Computed values

[ωB97M-V//ωB97X-D3(BJ)] the gas-phase dissociation NbOCl2⁻ → NbOCl + Cl⁻ (remark: not checked against measurements; a ground state's spin is unsure): dissociation energy at 0 K = 3.39 eV
[ωB97M-V//ωB97X-D3(BJ)] Nb⁺ + Br dissociation channel of isolated NbBr⁺ (remark: not checked against measurements; includes a large, rough spin-orbit shift; an atom's spin-orbit lowering may be too small): dissociation energy at 0 K = 3.30 eV
[ωB97M-V//ωB97X-D3(BJ)] the gas-phase dissociation TaCl2(OEt)⁺ → TaCl2⁺ + OEt (remark: not checked against measurements; a structure keeps a stray imaginary mode): dissociation energy at 0 K = 5.98 eV
[ωB97M-V//ωB97X-D3(BJ)] gas-phase dissociation Sn(NHMe)(NEtMe)⁻ → Sn(NHMe)⁻ + NEtMe (remark: not checked against measurements): dissociation energy at 0 K = 2.34 eV
[ωB97M-V//ωB97X-D3(BJ)] removal of one neutral NH₃ fragment from the free SnCl₄(NH₃)⁻ ion to leave SnCl₄⁻ (remark: not checked against measurements): dissociation energy at 0 K = 0.28 eV
[ωB97M-V//ωB97X-D3(BJ)] gas-phase dissociation Se2⁺ → Se⁺ + Se, parent molecule: diselenium (remark: not checked against measurements): dissociation energy at 0 K = 3.98 eV
[ωB97M-V//ωB97X-D3(BJ)] the gas-phase dissociation SnMe3(NHtBu)⁻ → SnMe3 + NHtBu⁻ (remark: not checked against measurements; the ion is at best metastable): dissociation energy at 0 K = 1.77 eV
[ωB97M-V//ωB97X-D3(BJ)] the gas-phase dissociation Ru(allyl)Cl(CO)3⁺ → RuCl(CO)3⁺ + allyl (remark: not checked against measurements): dissociation energy at 0 K = 2.19 eV
[ωB97M-V//ωB97X-D3(BJ)] H⁺ elimination from PH(OH)⁺ in vacuum to yield P(OH) (remark: not checked against measurements): dissociation energy at 0 K = 8.40 eV
[ωB97M-V//ωB97X-D3(BJ)] the gas-phase dissociation TaCl2Br2⁺ → TaCl2Br⁺ + Br (remark: not checked against measurements): dissociation energy at 0 K = 4.00 eV
[ωB97M-V//ωB97X-D3(BJ)] gas-phase dissociation SiH2(C2H4)⁻ (rearranged) → SiH2⁻ + C2H4 (remark: not checked against measurements; the ion is at best metastable): dissociation energy at 0 K = 0.37 eV
[ωB97M-V//ωB97X-D3(BJ)] O⁺ elimination from WO₂Cl⁺ in vacuum to yield WOCl (remark: not checked against measurements): dissociation energy at 0 K = 11.19 eV